DFT results

At the SevenNet-l3i5+D3(BJ) (machine-learned potential) level, Li2MgTa2O7 [I4/mmm] shows an atomic volume of 11.6 A^3/atom. According to PBE, Hf1 Se4 Si4 Zr3 [I4mm] (remark: doubtful: it includes the strain energy of another functional's geometry) has a formation energy of -1.07 eV atom⁻¹. At the LDA level, zirconium hafnium oxide (Zr3HfO8) [Pmm2] shows a formation energy of -3.90 eV atom⁻¹. At the RPBE level, the Co-Cu compound CoCu [Pmmn] (remark: doubtful) shows an avg. Fermi velocity vF of 3.077 10⁵ m/s. According to PET-MAD-S 1.6 (machine-learned potential), barium zirconium titanium oxide (Ba2ZrTiO6) [P4mm] (under uniaxial strain of -2% in the [100] direction) has an atomic volume of 13.8 A^3/atom. At the PBE level, niobium carbide (NbC) [P6_3/mmc] shows a DOS within ~0.2 eV of EF of 0.466 states/eV per atom and an avg. Fermi velocity vF of 5.769 10⁵ m/s. According to PBEsol, α-NaS [P-62m] has an E − E(P63/mmc) of -0.07 meV atom⁻¹. According to PBE, a sheet of copper chloride (CuCl2) (remark: doubtful) has an electron affinity χ of 6.37 eV.